Within PBEsol ΔSCF on r²SCAN+rVV10 geometries, a Zr atom (bonded to 4 Cl, and to F of the surface) of intact adsorbed ZrCl4 on a-SiO2 (4.1 F/nm²) (coverage 0.69 × 10¹⁴ cm⁻²) (remark: its lab check passed, but had no case like this; one small patch, and a learned potential made the glass; the surface is metastable, as it has a lower form; its calibration, in a metal, may not carry over; less sure for a transition metal in a compound) is found to have a Zr 3d5/2 core ionization energy (relative to the vacuum level of the surface with no adsorbate, calibrated using one experimental peak) of 188.25 eV. A surface Zr atom (bonded to 6 O, and to S of the adsorbate; 1.3 Å below the adsorbate-free surface's top heavy atom) beside reacted MeSH (split into CH3S (on Zr) and H (on O)) on bare monoclinic ZrO2(-111) (coverage 0.75 per nm²) was studied in HSE06 ΔSCF on r²SCAN+rVV10 geometries (remark: its lab check passed, but had no case like this; its calibration, in a metal, may not carry over; other products may be lower; less sure for a transition metal in a compound), where its Zr 3d5/2 core ionization energy (relative to the vacuum level of the surface with no adsorbate, calibrated using one experimental peak) equals 186.56 eV. A Zr atom (in C6H18N3Zr; bonded to 3 N, and to F of the surface) of reacted Zr(NMe2)4 (split into C6H18FN3Zr (with F from the slab, with no bond to the surface) and C2H6N (on Si)) on β-Si3N4(0001):F,NH (6.0 and 6.0 nm⁻²) (coverage 0.67 × 10¹⁴ cm⁻²) was studied in PBEsol ΔSCF on r²SCAN+rVV10 geometries (remark: its lab check passed, but had no case like this; its calibration, in a metal, may not carry over; other products may be lower; less sure for a transition metal in a compound), where its Zr 3d5/2 core ionization energy (relative to the vacuum level of the surface with no adsorbate, calibrated using one experimental peak) equals 185.71 eV.